Simulation summary

Compound & System & Theory & Remark & Result \\
\hline
HfO$_{2}$ (polar orthorhombic Pca2₁) doped with In on 6.25% of the cation sublattice and charge-balanced by vacancies on 1.56% of O sites & (111) film, +2% biaxial strain, Hf$_{30}$In$_{2}$O$_{63}$ SQS cell, homogeneous polarization switching with polar and spacer layers interchanged & LDA & not checked against measurements & energy of the switched state referenced to the as-built state, dopants staying on the same sites 5.6 meV per formula unit; half the switched polarization along c 48.5 μC cm⁻² \\
diamond (carbon) & Cd substitutional, defect charge of -2 & r2SCAN + T-matrix & not checked against measurements & lowest phonon scattering resonance frequency (sharp or broad) from phase-shift analysis 5.9 THz \\